Calculated properties

| formula | symmetry | system | method | remark | result |
|---|---|---|---|---|---|
| γ-glycine (C₂H₅NO₂) | - | at 1 gigapascals | HSE06+BSE | - | lowest direct exciton binding energy 3.308 eV; refractive index at λ = 589 nm from the Bethe–Salpeter equation 1.675 |
| Na2TlPO4 | I-42m | - | HSE06+BSE | - | lowest direct exciton binding energy 0.856 eV; energy of the first bright exciton 3.916 eV; refractive index at λ = 589 nm from the Bethe–Salpeter equation 1.989 |
| ZrHfFeLiO₆ | No. 146 | - | HSE06+BSE | - | lowest direct exciton binding energy 1.017 eV; energy of the first bright exciton 3.715 eV; refractive index at λ = 589 nm from the Bethe–Salpeter equation 2.127 |
| C6H4ClN3 | P-1 | at 1 GPa | HSE06+BSE | - | lowest direct exciton binding energy 1.208 eV; energy of the first bright exciton 2.692 eV |
| C3H9ClSi | P21/m | +5.4% shear strain between [001] and [010] | HSE06+BSE | - | lowest direct exciton binding energy 1.542 eV; energy of the first bright exciton 6.092 eV; refractive index at λ = 589 nm from the Bethe–Salpeter equation 1.668 |
| CH₄N₂O | No. 62 | at 2 gigapascals | HSE06+BSE | - | lowest direct exciton binding energy 2.077 eV; energy of the first bright exciton 5.685 eV; refractive index at λ = 589 nm from the Bethe–Salpeter equation 1.735 |
| La₂LiO₃H | No. 71 | - | HSE06+BSE | doubtful | lowest direct exciton binding energy 0.409 eV; refractive index at λ = 589 nm from the Bethe–Salpeter equation 2.256 |
| SrCa2Sc4O9 | R32 | - | G0W0+BSE | - | lowest direct exciton binding energy 0.979 eV; energy of the first bright exciton 4.791 eV; refractive index at λ = 589 nm from the Bethe–Salpeter equation 1.997 |